r2SCAN predicts that Sr₂Ga₂O₅ (#61) has a volume per atom of 14.3 Å³/atom.
r2SCAN with HSE06 band edges predicts that Na on K's site in KNa2YSi6O15 (Imma) (in the growth that favours it most) has a formation energy (EF = Eg/2) of 0.05 eV.
r2SCAN with HSE06 band edges gives P vacancy in Ca3AlP3 (Pnma) (site 4c at 0.24 0.25 0.63) (remark: further charges may be stable) a full width at half maximum of the emission band at room temperature for electron capture at charge +2 of 0.40 eV.
r2SCAN+rVV10 predicts that BaSr₃Cu₂ (#12) has a smallest copper–copper separation d_min of 2.46 Å, a nearest-neighbour Sr–Cu distance of 3.08 Å and a nearest-neighbour Ba–Cu distance of 3.19 Å.